| Crystal | Case | Functional | Remark | ⁶⁷Zn NMR quadrupolar coupling parameter C_Q [MHz] |
|---|---|---|---|---|
| amorphous form of InGaZnO4 | Zn atom (bonded to 4 O and 1 H; to 4 O without the defect; 1.77 Å from the defect) at interstitial H (charge -1; as H on metal; nearest metals Zn at 1.6 Å, Zn at 1.8 Å, In at 2.7 Å, In at 2.7 Å and Zn at 3.2 Å) | LAK on r2SCAN geometries | such values missed their lab check; a learned potential made the glass; usually not the lowest form at this charge; includes a lasting rearrangement of the glass | -13.3 |